tetragonal La₂Cu₄InGa₃ (#115) was studied in r2SCAN, where its G-modulus equals 37.3 GPa, its Young's modulus E equals 98.2 GPa, its Poisson ratio equals 0.32, its D_calc equals 7.44 g/cm3, its bulk modulus under hydrostatic loading equals 89.5 GPa and its universal anisotropy index (5G_V/GR + KV/KR − 6) equals 0.32.
Within r2SCAN, cubic Sr₂Ru₂O₇ (#227) is found to have a G-modulus of 87.0 GPa, a Young's modulus E of 221 GPa, a Poisson ratio of 0.27, a D_calc of 5.71 g/cm3, a bulk modulus under hydrostatic loading of 162 GPa and a universal anisotropy index (5G_V/GR + KV/KR − 6) of 0.19.
Within r2SCAN, orthorhombic AuCrGeSe₃ (#63) is found to have a G-modulus of 31.4 GPa, a Young's modulus E of 79.5 GPa, a Poisson ratio of 0.27, a D_calc of 7.17 g/cm3, a bulk modulus under hydrostatic loading of 51.8 GPa and a universal anisotropy index (5G_V/GR + KV/KR − 6) of 1.1.
tetragonal Zr₃CoRu₂ (#123) was studied in r2SCAN, where its G-modulus equals 79.2 GPa, its Young's modulus E equals 206 GPa, its Poisson ratio equals 0.30, its D_calc equals 8.66 g/cm3, its bulk modulus under hydrostatic loading equals 169 GPa and its universal anisotropy index (5G_V/GR + KV/KR − 6) equals 0.21.
Ba3WO6 (P21/c) was studied in r2SCAN, where its G-modulus equals 32.1 GPa, its Young's modulus E equals 87.2 GPa, its Poisson ratio equals 0.36, its D_calc equals 6.77 g/cm3, its bulk modulus under hydrostatic loading equals 104 GPa and its universal anisotropy index (5G_V/GR + KV/KR − 6) equals 1.6.
Within r2SCAN, orthorhombic HfTaGa (#69) is found to have a G-modulus of 111 GPa, a Young's modulus E of 272 GPa, a Poisson ratio of 0.22, a D_calc of 13.2 g/cm3, a bulk modulus under hydrostatic loading of 164 GPa and a universal anisotropy index (5G_V/GR + KV/KR − 6) of 0.18.
Within r2SCAN, orthorhombic Mg₃Rh₄Cu (#47) is found to have a G-modulus of 66.9 GPa, a Young's modulus E of 174 GPa, a Poisson ratio of 0.30, a D_calc of 8.04 g/cm3, a bulk modulus under hydrostatic loading of 143 GPa and a universal anisotropy index (5G_V/GR + KV/KR − 6) of 0.91.
tetragonal Ti₂V₂Pd (#139) was studied in r2SCAN, where its G-modulus equals 57.4 GPa, its Young's modulus E equals 155 GPa, its Poisson ratio equals 0.35, its D_calc equals 6.85 g/cm3, its bulk modulus under hydrostatic loading equals 167 GPa and its universal anisotropy index (5G_V/GR + KV/KR − 6) equals 0.05.
Within r2SCAN, tetragonal MgZr₂Cu (#99) is found to have a G-modulus of 43.2 GPa, a Young's modulus E of 109 GPa, a Poisson ratio of 0.26, a D_calc of 5.63 g/cm3, a bulk modulus under hydrostatic loading of 76.9 GPa and a universal anisotropy index (5G_V/GR + KV/KR − 6) of 0.31.
When Cr3B2 (phase not stated) is measured, the density is 6.1 g/cm³. Within r2SCAN, tetragonal Cr₃B₂ (#127) is found to have a G-modulus of 217 GPa, a Young's modulus E of 506 GPa, a Poisson ratio of 0.17, a D_calc of 6.64 g/cm3, a bulk modulus under hydrostatic loading of 252 GPa and a universal anisotropy index (5G_V/GR + KV/KR − 6) of 0.03.
tetragonal VRh₆Al (#123) was studied in r2SCAN, where its G-modulus equals 135 GPa, its Young's modulus E equals 345 GPa, its Poisson ratio equals 0.28, its D_calc equals 10.7 g/cm3, its bulk modulus under hydrostatic loading equals 260 GPa and its universal anisotropy index (5G_V/GR + KV/KR − 6) equals 0.82.
Within r2SCAN, cubic La₃Cu₃As₄ (#220) is found to have a G-modulus of 46.8 GPa, a Young's modulus E of 118 GPa, a Poisson ratio of 0.26, a D_calc of 7.16 g/cm3, a bulk modulus under hydrostatic loading of 83.2 GPa and a universal anisotropy index (5G_V/GR + KV/KR − 6) of 0.04.
orthorhombic ZrCrMn (#74) was studied in r2SCAN, where its G-modulus equals 69.2 GPa, its Young's modulus E equals 163 GPa, its Poisson ratio equals 0.18, its D_calc equals 6.63 g/cm3, its bulk modulus under hydrostatic loading equals 83.8 GPa and its universal anisotropy index (5G_V/GR + KV/KR − 6) equals 0.31.
triclinic C₁₄H₂₀N₂O₁₀ (#2) was studied in r²SCAN+rVV10, where its G-modulus equals 9.2 GPa, its Young's modulus E equals 23.2 GPa, its Poisson ratio equals 0.26, its D_calc equals 1.63 g/cm3, its bulk modulus under hydrostatic loading equals 14.3 GPa and its universal anisotropy index (5G_V/GR + KV/KR − 6) equals 3.1.
When Na3Mn4Te6 (C2/m) is measured, the density is 3.952 g/cm³ (single crystal, X-ray density, single-crystal X-ray diffraction). Na3Mn4Te6 (C2/m) was studied in r²SCAN+rVV10, where its G-modulus equals 9.9 GPa, its Young's modulus E equals 25.8 GPa, its Poisson ratio equals 0.30, its D_calc equals 4.59 g/cm3, its bulk modulus under hydrostatic loading equals 21.5 GPa and its universal anisotropy index (5G_V/GR + KV/KR − 6) equals 1.2.
orthorhombic SrAgIn₄ (#63) was studied in r2SCAN, where its G-modulus equals 21.7 GPa, its Young's modulus E equals 56.5 GPa, its Poisson ratio equals 0.30, its D_calc equals 7.00 g/cm3, its bulk modulus under hydrostatic loading equals 47.3 GPa and its universal anisotropy index (5G_V/GR + KV/KR − 6) equals 0.63.